InAl3O6 in R3, #146 | SevenNet-0 (machine-learned potential) | bulk modulus B: 194 GPa
In4PAsSb2 in Cm, #8 | GGA-PBEsol | shortest In–X distance (X in the first shell): 2.547 Å | d_max from In to its first coordination shell: 2.825 Å